An O vacancy holding one H (charge 0; as H on metal; the missing O was bonded to 2 Ga and 1 Zn; nearest metals Zn at 1.6 Å, Ga at 1.9 Å, Ga at 2.7 Å, Zn at 2.8 Å and Zn at 3.6 Å) in reduced-density amorphous InGaZnO₄ (ρ = 5.24 g cm⁻³) was studied in r²SCAN (remark: not checked against measurements; a learned potential made the glass; this form is never the stable one in HSE06), where its rms width of the whole ESR spectrum from In, Ga and H hyperfine coupling equals 104.2 mT, its second-moment width √M2 of the full In, Ga and H ESR hyperfine envelope omitting the nucleus with the largest share of M2 equals 6.3 mT and its participation ratio (PR) of the spin density as a fraction of a roughly 170-atom cell equals 0.031.